Within r²SCAN+rVV10 with HSE06 band edges, Ni(111) deposited on InGaN2(010) [wurtzite (10-10)] (remark: this method failed a lab check: a barrier's change between two metals on one substrate) is found to have a ΦBn of 0.119 eV and a ΦBp of 1.48 eV.
LaSe(100) deposited on LaOS(201) was studied in r²SCAN+rVV10 with HSE06 band edges (remark: this method failed a lab check: a barrier's change between two metals on one substrate), where its ΦBn equals 0.435 eV and its ΦBp equals 2.08 eV.
Within r²SCAN+rVV10 with HSE06 band edges, Pnma Ni2Si(001) on Fm-3m ZrO2(110), fit 2 (remark: this method failed a lab check: a barrier's change between two metals on one substrate) is found to have a ΦBn of 1.06 eV and a ΦBp of 3.93 eV.
V(110) on SrO(110) (rock salt structure) was studied in r²SCAN+rVV10 with HSE06 band edges, where its ΦBn equals 0.192 eV.